Calculated properties

Crystal	System	Method	Remark	²⁷Al Fermi contact coupling A_iso [MHz]	²⁷Al anisotropic hyperfine constant b (A∥ = a + 2b) [MHz]
wurtzite aluminum nitride	C replacing N, charge +2, spin 1/2, about Cs symmetry, nucleus: Al with 3 N at 1.84 to 1.89 Å and 1 C at 2.30 Å, 2.3 Å from the atom with the most spin, mean of 2 alike	DD-PBE0 on HSE06 geometries	this charge is never the stable one; the ground state is unsure; the isotropic part lacks core polarization	25.5	8.32